rev-vdW-DF2 gives HCO adsorbed on Ru(0001) with an Cl precoverage of 5.9 nm⁻² (1.02 nm² cell) a shortest C–Ru bond length between adsorbate and surface of 2.12 Å, a shortest O–Ru bond length between adsorbate and surface of 2.06 Å, a C–H bond length in the adsorbate of 1.11 Å and a C–O bond length in the adsorbate of 1.30 Å.